Calculated properties

a free-standing (100) slab of polar orthorhombic (Pca21) ZrO2 with 6 cation layers (polar c axis, 1×2 cell, bare, Ce-doped with 1 Ce replacing Zr per 51 Å² cell, dopants in the second cation layer) was studied in PBEsol on r²SCAN+rVV10 geometries (remark: not checked against measurements), where its Ce solution energy with fluorite CeO2 as the Ce source and monoclinic ZrO2 as the sink equals 0.461 eV per Ce and its doping-induced shift of the dopant-side vacuum level relative to the far-side vacuum level equals -0.05 eV.